[RPBE//r²SCAN+rVV10] OH-terminated α-cristobalite SiO2(101) (4.9 single silanols/nm²), etch step (*O)3Si(OH) + HF(g) + H2O(g) → (*O)2SiF(OH) + *OH + H2O(g) (HF breaking the Si-O back bond, with H2O as the proton's relay), 1.63 nm² slab cell (remark: not checked against measurements): joint adsorption energy of both molecules prior to reaction, with negative values for bound states = -0.75 eV, ΔE_rxn (separated reactants → separated products) = 0.65 eV, lowest reaction energy found among the sites, separated reactants to separated products = -0.12 eV, reaction energy from the separated reactants to the adsorbed products, before desorption = 0.41 eV